With HSE, we obtain for Pt₂Cu₂AsPS₄ (Cm, no. 8) (at a pressure of 4 GPa) a theoretical E_gap of 0.69 eV.

Calculations on TeSe₂ (C2, no. 5) ((010)-plane biaxial strain: -2.25%) with rev-vdW-DF2 yield an energy relative to the unstrained structure of 6.198 meV/atom and a half-trace of the in-plane stress tensor (compression negative) of -1.625 GPa.

With GGA-PBEsol, we obtain for NaLuS₂ (R3̄m, no. 166) ((0001)-plane biaxial strain: +1.5%) an energy relative to the unstrained structure of 3.706 meV/atom and a half-trace of the in-plane stress tensor (compression negative) of 1.838 GPa.

With AM05, we obtain for V₄GaGe (P4/mmm, no. 123) an atomic volume of 13.3 Å^3/atom.

With r²SCAN, we obtain for GaAlAs2 (Pmm2) an atomic volume of 22.8 Å^3/atom.

With HSE, we obtain for SrBi₂HfO₆ (R3, no. 146) (at a pressure of 6 GPa) (remark: without LO-TO splitting) a highest optical phonon frequency at Γ of 661 1/cm.

Calculations on Ag2CdSiS4 (Pmn21) with GGA-PBEsol yield a wavenumber of the lowest-lying optical phonon at the Brillouin zone centre (negative if imaginary) of 33.17 1/cm.

With MACE-MPA-0 (machine-learned potential), we obtain for Ga₅Al₃N₇As (P3m1, no. 156) a B_0 of 133 GPa.

With PET-OMat-S (machine-learned potential), we obtain for CsK₂Cu₃As₂ (R3̄m, no. 166) an atomic volume of 26.7 Å^3/atom.

With GGA-PBEsol, we obtain for Cu3Au-type MnNi₃ (uniaxial strain ∥ [001]: +2%, transverse dimensions constant) a wavenumber of the lowest-lying optical phonon at the Brillouin zone centre (negative if imaginary) of 210.8 1/cm.

Calculations on BaCaCuAl (R3m, no. 160) (cell parameters taken from BaCaCuGa) with r²SCAN yield a resistivity ρ at 300 K of 71.7 μΩ-cm.

Calculations on Ca₂CuGa (Fm3̄m, no. 225) with GGA-PBEsol yield a resistivity ρ at 300 K of 23.9 μΩ-cm.

With GGA-PBEsol, we obtain for Ag₃Cd (Pm3̄m, no. 221) an atomic volume of 17.4 Å^3/atom.

With PET-MAD-S 1.6 (machine-learned potential), we obtain for NaCd₂InSeS₃ (Cm, no. 8) a B_0 of 46 GPa.

With mTASK, we obtain for SrSnF₆ (R3̄m, no. 166) an electron effective mass of 0.79 m0.

Calculations on CuCdAlS₃ (Cm, no. 8) with HSE yield a theoretical E_gap of 1.96 eV.